{"compound": "cubic PtAl2 (platinum dialuminide)", "space_group": "Fm-3m", "system": "randomly distributed Al_Pt substitutional defects, 5.8 per 100 lattice sites, or 17% of the Pt sites", "method": "DFT-PBEsol", "d_min(Pt–Pt) [Å]": 4.14, "smallest separation between any platinum atom and its nearest aluminum neighbour [Å]": 2.48, "d_min(Al–Al) [Å]": 2.59}